Simulation summary

| formula | space group | method | calculated band gap [eV] |
|---|---|---|---|
| Na2CdZnP2 | No. 59 | DD-RSH-CAM with spin-orbit coupling | 1.38 |
| RbMg2InCl6 | P21/m | HSE06+D3 | 4.38 |